DFT results

hydroxylated monoclinic HfO2(-111), with 2.3 terminal OH, 2.3 bridging OH and 2.3 H2O per nm², recoil ejection of H2O from the surface, kick along the outward normal to the group H2O as a whole, which has 1 O-Hf bond to the surface and whose O lies 0.25 Å below the highest atom, 1.31 nm² cell at 0 K by r²SCAN molecular dynamics (remark: not checked against measurements) -> outward translational energy of desorbed H2O (estimated, 2.644 eV recoil) 1.09 eV